DFT results

Compound & Space group & Functional & E$_{form}$ [eV atom⁻¹] \\
\hline
Pt$_{4}$Au$_{7}$Cd & #156 & DFT (r2SCAN) & -0.05 \\
MgNb8C6As4 & P2/m & DFT (r2SCAN) & -0.57 \\
Cs$_{2}$Zr$_{27}$Bi$_{18}$N$_{18}$ & #187 & DFT (r2SCAN) & -1.17 \\
BPH & #8 & DFT (r2SCAN) & -0.29 \\
Sr5CuO3(O2)3 & P2/m & r2SCAN+U+rVV10 & -2.24 \\
Zn$_{12}$Sn$_{12}$As$_{6}$P$_{17}$N & #1 & r2SCANh & -0.25 \\
AgAu6Sc7O14 & P63/m & DFT (r2SCAN) & -2.45 \\
AgAlGe2S4 & P21/c & r2SCAN+rVV10 & -0.53 \\
GaV3O9 & C2/c & DFT (r2SCAN) & -2.40 \\
TiTa(PO$_{4}$)$_{3}$ & #161 & r2SCANh & -2.79 \\
erbium orthoborate & #167 & DFT (r2SCAN) & -3.38 \\
Rb$_{12}$Zn$_{17}$SnS$_{24}$ & #5 & DFT (r2SCAN) & -1.12 \\
Mn$_{4}$AlSnBi$_{3}$ & #8 & DFT (r2SCAN) & 0.01 \\
AlVO4 & C2/m & r2SCAN+rVV10 & -2.91 \\
RaAg$_{2}$GeSe$_{4}$ & #121 & DFT (r2SCAN) & -0.82 \\
SmUN$_{2}$ & #166 & DFT (r2SCAN) & -1.64 \\
Mg$_{12}$Cd$_{2}$SnTe$_{16}$ & #44 & r2SCAN+rVV10 & -0.85 \\
Ba$_{2}$PtHfO$_{6}$ & #225 & r2SCAN+rVV10 & -2.78 \\
Ca$_{24}$CuMg$_{7}$O$_{32}$ & #69 & PBE0 & -2.82 \\
Ti$_{2}$SiB$_{2}$ & #194 & DFT (r2SCAN) & -0.89 \\
KGa2TiSbO8 & P42/m & DFT (r2SCAN) & -2.24 \\
ZnSi$_{2}$N$_{2}$ & #164 & DFT (r2SCAN) & -0.47 \\
lead fluorosilicate & #166 & r2SCAN+rVV10 & -3.20 \\
Pt3InSn5 & Imm2 & DFT (r2SCAN) & -0.49 \\